Simulation summary

## HgGa2GeP4 (Pmn21), temperature: 300, grain: 50
HSE06 results
HSE06 lattice thermal conductivity κ_lat in the c direction at room temperature from the phonon Boltzmann equation: 13.93 W/(m·K)
proportion of κ_lat remaining with grain-boundary scattering in 50 nm grains at room temperature (HSE06 hybrid functional): 28 %

## Ba₃Lu₄O₉ (R3, no. 146), temperature: 300
HSE06 results
HSE06 lattice thermal conductivity κ_lat in the c direction at room temperature from the phonon Boltzmann equation: 1.55 W/(m·K)

## spinel MgGa₂O₄ (Fd3̄m, no. 227), temperature: 300
HSE06 results
HSE06 lattice thermal conductivity κ_lat in the c direction at room temperature from the phonon Boltzmann equation: 22.40 W/(m·K)
experiment: thermal conductivity = 16.26 W/(m K) (spinel, single crystal, 298 K)

## zinc-blende GaSb, temperature: 300
HSE06 results
HSE06 lattice thermal conductivity κ_lat in the c direction at room temperature from the phonon Boltzmann equation: 39.16 W/(m·K)
experiment: thermal conductivity = 0.33 W/(cm K) (zincblende)

## Mg4Zr15O34 (P-1), temperature: 300
HSE06 results
HSE06 lattice thermal conductivity κ_lat in the c direction at room temperature from the phonon Boltzmann equation: 1.98 W/(m·K)

## ordered TlPbCuGe₀.₅Si₀.₅O₄ (P1̄, no. 2), temperature: 300
HSE06 results
HSE06 lattice thermal conductivity κ_lat in the c direction at room temperature from the phonon Boltzmann equation: 0.30 W/(m·K)

## ZnPt₂O₅ (Pmn2₁, no. 31), temperature: 300
HSE06 results
HSE06 lattice thermal conductivity κ_lat in the c direction at room temperature from the phonon Boltzmann equation: 20.76 W/(m·K)

## Sn5Ge (Ccce), temperature: 300
HSE06 results
HSE06 lattice thermal conductivity κ_lat in the c direction at room temperature from the phonon Boltzmann equation: 8.58 W/(m·K)

## ordered In₀.₂₅Al₀.₇₅As (P4̄3m, no. 215), temperature: 300
HSE06 results
HSE06 lattice thermal conductivity κ_lat in the c direction at room temperature from the phonon Boltzmann equation: 31.21 W/(m·K)

## Ca3V2O8 (P21/c), temperature: 300
HSE06 results
HSE06 lattice thermal conductivity κ_lat in the c direction at room temperature from the phonon Boltzmann equation: 2.31 W/(m·K)
experiment: Ca3V2O8 (R3c): thermal conductivity = 0.014 W/(cm K), or 1.4 W/(m K) (single crystal)

## ordered In₀.₅Al₀.₅N (P4̄m2, no. 115), temperature: 300
HSE06 results
HSE06 lattice thermal conductivity κ_lat in the c direction at room temperature from the phonon Boltzmann equation: 83.52 W/(m·K)

## CuZn₂GaS₄ (I4̄2m, no. 121), temperature: 300
HSE06 results
HSE06 lattice thermal conductivity κ_lat in the c direction at room temperature from the phonon Boltzmann equation: 15.42 W/(m·K)

## CuZn₂Te₂I (P3m1, no. 156), temperature: 300
HSE06 results
HSE06 lattice thermal conductivity κ_lat in the c direction at room temperature from the phonon Boltzmann equation: 2.68 W/(m·K)

## SrHgHfZrO₆ (Pc, no. 7), temperature: 300
HSE06 results
HSE06 lattice thermal conductivity κ_lat in the c direction at room temperature from the phonon Boltzmann equation: 2.24 W/(m·K)

## CoAl₃O₆ (R3, no. 146), temperature: 300
HSE06 results
HSE06 lattice thermal conductivity κ_lat in the c direction at room temperature from the phonon Boltzmann equation: 38.11 W/(m·K)

## Ca₂Ge₃O₈ (C2/m, no. 12), temperature: 300
HSE06 results
HSE06 lattice thermal conductivity κ_lat in the c direction at room temperature from the phonon Boltzmann equation: 9.92 W/(m·K)